Computed values

Compound	Space group	Case	Theory	Remark	Result
BaMg2P2	P-3m1, no. 164	-	DD-PBE0	-	computed smallest direct gap 2.424 eV
Mg3CdTeS3	R3m, no. 160	-1% uniaxial deformation along [11-20]	SCAN+rVV10	-	energy relative to the unstrained cell 0.838 meV/atom; uniaxial stress, positive in tension -0.455 GPa
LaNiAl	C2/m, no. 12	-	LAK	-	density of states within about 0.2 eV of the Fermi level 0.447 states/eV per atom
RhPdZnAl	P4mm	at 12 GPa	PBEsol	without LO-TO splitting	top optical phonon 364 cm⁻¹
Hg3PI3	Pm, no. 6	-	LAK	-	computed band gap 1.23 eV
Ni2InSb	P-6m2, no. 187	-	r2SCAN+rVV10	-	density of states within about 0.2 eV of the Fermi level 0.512 states/eV per atom; mean Fermi velocity 6.619 10⁵ m/s
antiperovskite Mg3NBi	-	-	PBEsol	-	energy of formation -0.60 eV per atom
kesterite Cu2ZnSiS4	I-4	-	PET-OMAD-S (machine-learned potential)	-	mean lattice thermal conductivity at 300 K 7.662 W/(m K); lattice thermal conductivity across the c axis at 300 K 7.652 W/(m K); lattice thermal conductivity along the c axis at 300 K 7.684 W/(m K); mean lattice thermal conductivity at 300 K with a single isotope of each element 7.734 W/(m K)
ZrSn2S3Se3	P3m1, no. 156	+1.5% strain along [11-20], no Poisson relaxation	r2SCAN+D3(BJ)	-	lowest optical phonon at the zone centre (negative if imaginary) 19.99 cm⁻¹
HfAuZnIn	F-43m, no. 216	-	r²SCAN	-	electrons' mean free path at 300 K 4.367 nm
Na2LiTlI4	Cmmm, no. 65	ε_biax = -1% in the (010) plane	LDA	-	volume 30.6 Å³ per atom
RbCuZnSe2	Cmme, no. 67	-	LDA	-	computed band gap 1.46 eV
titanium ditelluride (TiTe2)	P63/mmc, no. 194	-	vdW-DF3-opt2	-	lowest optical phonon at the zone centre (negative if imaginary) 26.11 cm⁻¹
MgSc2GeO6	P-3m1	-0.8% biaxial strain in the (0001) plane	LDA+SOC	without LO-TO splitting	top optical phonon 819 cm⁻¹
BaIrZn3	I4mm, no. 107	-	PBEsol	-	computed band gap 0.00 eV
ZrSn2Te6	R-3, no. 148	-	rVV10	doubtful: it relaxed to a cell whose proportions differ from the given one's by over 8%	bulk modulus 37 GPa
Cd4S2SeTe	P-4m2, no. 115	-	Stillinger-Weber (force field)	-	shear modulus (Hill average) 30.52 GPa; Young's modulus (Hill average) 76.85 GPa; elastic constant C11 91.83 GPa; elastic constant C12 27.67 GPa; elastic constant C13 37.74 GPa; elastic constant C33 88.56 GPa
V5Ni	P2/m, no. 10	ε_biax = +1% in the (001) plane	PET-OMat-S (machine-learned potential)	-	lowest optical phonon at the zone centre (negative if imaginary) 147.1 cm⁻¹
Ca4PBiBr2	P2/m, no. 10	-	PBEsol	-	lowest optical phonon at the zone centre (negative if imaginary) 17.79 cm⁻¹
La3In2Ge	P-3m1, no. 164	-	MACE-MPA-0 (machine-learned potential)	-	elastic constant C44 14.19 GPa; Poisson's ratio (Hill average) 0.378; longitudinal speed of sound in a polycrystal 3.228 km/s; transverse speed of sound in a polycrystal 1.431 km/s; elastic Debye temperature 156.1 K
KYIn2Br6	R3, no. 146	-	LDA	-	computed band gap 3.24 eV
RbTaSI4	C2	-	r2SCAN+D3(BJ)	without LO-TO splitting	top optical phonon 451 cm⁻¹
MgHgSn2As4	I-4	-	HSEsol	-	mean electron mass 0.03 electron masses
RhZnAl4	I41/amd	-	SevenNet-0 (machine-learned potential)	-	elastic constant C11 77.92 GPa; elastic constant C12 81.32 GPa; elastic constant C13 76.57 GPa; elastic constant C33 121.4 GPa; elastic constant C44 22.63 GPa